DFT results

[RPBE//rev-vdW-DF2] SiCl3OCH3* → CH3O* + SiCl3* on Si-terminated NbSi2(10-12) (remark: DFT didn't follow the whole path): energy of the transition state relative to the gas-phase reactant = 1.09 eV
[r²SCAN+rVV10//rev-vdW-DF2] reaction Ti(N(CH3)2)2Cl2* → Ti(N(CH3)2)Cl2* + N(CH3)2* on Si-terminated C54-TiSi2(111) precovered with 17.6 Si per nm², 1.36 nm² cell (remark: the same calculation in rev-vdW-DF2 missed its lab check on clean surfaces' barriers; the layer has a lower arrangement that the search missed; the saddle has no imaginary mode on a rigid slab; counts from the reactant's rearranged layer; the search may have missed a lower arrangement of the layer; DFT didn't follow the whole path): energy of the transition state relative to the gas-phase reactant = -0.62 eV
[optB88-vdW//rev-vdW-DF2] reaction Rh(cod)(Cp)* → Rh(cod)* + (Cp)* on Rh(111) precovered with 5.1 H per nm², 1.57 nm² cell, cod: 1,5-cyclooctadiene (remark: the same calculation in rev-vdW-DF2 missed its lab check on clean surfaces' barriers; the path may rise further; any barrier to entering the layer is left out; only an estimate, as no saddle converged): energy of the transition state relative to the gas-phase reactant = -0.97 eV
[RPBE//rev-vdW-DF2] SiH3Br* → SiH3* + Br* on the Si-terminated (10-11) surface of hexagonal MoSi2 (remark: the saddle is mainly another motion than the bond's breaking; further bonds break past the saddle): energy of the transition state relative to the gas-phase reactant = 0.50 eV
[RPBE//rev-vdW-DF2] Cl-transfer step from adsorbed SiHCl3 to the Ru(0001) surface, SiHCl3* → SiHCl2* + Cl* (remark: it probably has a faster way to split; the saddle is mainly another motion than the bond's breaking; further bonds break past the saddle): energy of the transition state relative to the gas-phase reactant = 1.02 eV
[optB88-vdW//rev-vdW-DF2] the reaction MoO2Br2* → MoO2Br* + Br* on Mo(110) precovered with 7.1 NH per nm², 1.12 nm² cell (remark: the same calculation in rev-vdW-DF2 missed its lab check on clean surfaces' barriers; the layer has a lower arrangement that the search missed; the layer rearranges into a higher form than its reference, and a lower one may exist; the search may have missed a lower arrangement of the layer): energy of the transition state relative to the gas-phase reactant = -4.15 eV, energy of the transition state less that on the clean surface, both relative to the gas = 0.97 eV
[optB88-vdW//rev-vdW-DF2] the reaction Ir(acac)3* → Ir(CH3C(O)CC(CH3)O)(acac)2* + H* on Ir(111) precovered with 1.2 acac per nm², 1.61 nm² cell, acac: acetylacetonate (remark: the same calculation in rev-vdW-DF2 missed its lab check on clean surfaces' barriers; any barrier to entering the layer is left out): energy of the transition state relative to the gas-phase reactant = -1.47 eV
[RPBE//rev-vdW-DF2] the reaction Ni(CO)4* → Ni(CO)3* + CO* on Al/Ni-terminated NiAl(110) precovered with 12.8 Al per nm², 0.94 nm² cell (remark: the saddle has no imaginary mode on a rigid slab; the surface itself rearranges): energy of the transition state relative to the gas-phase reactant = 1.67 eV
[rev-vdW-DF2] the reaction Cu(hfac)(vtms)* → Cu(CF3C(O)CC(CF3)O)(vtms)* + H* on Al-terminated θ-CuAl2(001) precovered with 5.5 CH3 per nm², 1.83 nm² cell, hfac: hexafluoroacetylacetonate, vtms: vinyltrimethylsilane, SiC5H12 (remark: this method missed its lab check on clean surfaces' barriers; the surface itself rearranges; the layer rearranges into a higher form than its reference, and a lower one may exist): energy of the transition state relative to the gas-phase reactant = -0.06 eV, energy of the transition state less that on the clean surface, both relative to the gas = 1.61 eV
[RPBE//rev-vdW-DF2] cleavage of hydrogen from surface-bound SiHBr3, with SiBr3 and H both staying adsorbed, on TaSi2(10-12) terminated by silicon (remark: the saddle is mainly another motion than the bond's breaking): energy of the transition state relative to the gas-phase reactant = 0.44 eV
[r²SCAN+rVV10//rev-vdW-DF2] loss of I from Al(CH3CH(CH2)CH3)2I* to form Al(CH3CH(CH2)CH3)2* + I* on the Al3Sc(111) facet with a mixed aluminum–scandium top layer (remark: the same calculation in rev-vdW-DF2 missed its lab check): energy of the transition state relative to the gas-phase reactant = -2.07 eV
[RPBE//rev-vdW-DF2] elementary step *Al(acac)(CH3)2 → *Al(CH3)2 + *acac on IrAl(110) (Al/Ir-terminated), acac: acetylacetonate (remark: the saddle has no imaginary mode on a rigid slab; the barrier may be far too high, as the path may not begin at the reactant's lowest pose; DFT didn't follow the whole path): energy of the transition state relative to the gas-phase reactant = 1.71 eV